Calculated properties

Formula; Space group; Case; Method; Remark; Formation energy [eV/atom]; lab value
Ba5Ga; P4/mmm; -; rVV10; -; -0.12; -
Ba2Pt2Au2BiAsSb2; Pm; -; DFT-PBEsol; -; -0.71; -
PuIn; P4/mmm, No. 123; -; TM; doubtful: it includes the strain energy of another functional's geometry; -0.42; -
Y3Cu; P4/mmm; -; DFT-PBEsol; -; -0.08; -
Ca2Y4Ag3; Amm2; -; rMS-RPBEl; doubtful: it includes the strain energy of another functional's geometry; -0.14; -
TaNb3C5; Cm, No. 8; -; DFT (LDA); doubtful: it includes the strain energy of another functional's geometry; -0.07; -
Ti2Bi; I4/mmm, No. 139; -; r2SCAN+SOC; -; -0.17; -
Rb2SrSe2O8; R-3m; -; DFT-HSE06; -; -1.60; -
LaPtGeSi; P21/m, No. 11; -; DFT-r2SCAN; -; -1.11; -
V4Cr3; Cm, No. 8; -; SevenNet-l3i5 (machine-learned potential); -; -0.12; -
KBiO2; C2/c, No. 15; -; TPSS; doubtful: it includes the strain energy of another functional's geometry; -1.40; -
ScV2; I4/mmm, No. 139; -; DFT-PBEsol; -; 0.12; -
ZrPtSSe3; Cm, No. 8; nanosheet, 1 monolayer; rVV10; -; -0.72; -
Ta2Cr3Fe; R-3m, No. 166; -; MS1; doubtful: it includes the strain energy of another functional's geometry; 0.04; -
Ag2Zn8Ga; C2/m, No. 12; -; DFT-r2SCAN; -; 0.03; -
Pd13Si2; P-1, No. 2; -; DFT-PBEsol; -; -0.32; -
Sr6Se2TeS3; Cm, No. 8; -; DFT-PBEsol; doubtful: it relaxed to a cell whose proportions differ from the given one's by over 8%; -2.06; -
ordered Sr2SnSb1.5P0.5; Cm, No. 8; -; DFT-PBEsol; -; -0.75; -
BaGa2Al4; Cmmm, No. 65; -; r2SCAN+D3(BJ); doubtful: it includes the strain energy of another functional's geometry; -0.25; -
Mn2IrSi; F-43m; -; DFT (LDA); doubtful: it includes the strain energy of another functional's geometry; -0.37; -
TiNbSi4; C2/m; -; mBEEF; doubtful: it includes the strain energy of another functional's geometry; -0.38; -
Rb2HOCl; P21/m, No. 11; -; DFT-r2SCAN; -; -1.73; -
Cu3Zn; P63/mmc, No. 194; -; DFT-r2SCAN; -; -0.07; Cu3Zn (phase not stated): formation enthalpy -30.1 kJ/mol (298 K)
Cd3O2Cl2; P21/c, No. 14; -; r2SCAN+D4; doubtful: it includes the strain energy of another functional's geometry; -1.34; -
SrIn5; Cmmm; -; DFT-PBEsol; -; -0.24; -
BaCa3Se4; Imma; -; PBEsol+D3(BJ); doubtful: it includes the strain energy of another functional's geometry; -2.00; -
SnHg3S4; P-43m; -; rev-vdW-DF2; -; -0.18; -
TaCo4Al5; P4/mmm, No. 123; -; DFT-HSE06; doubtful: it includes the strain energy of another functional's geometry; -0.42; -
MnFeCo6Ga4; I4/mmm, No. 139; -; MS2; doubtful: it includes the strain energy of another functional's geometry; -0.32; -
NaMoO3F; P21/m; -; MS2; doubtful: it includes the strain energy of another functional's geometry; -2.27; -
In8Al4P6Sb5As; Cm; -; PET-OMat-S (machine-learned potential); -; -0.19; -
VRh5; Cmmm, No. 65; -; SevenNet-l3i5 (machine-learned potential); -; -0.22; -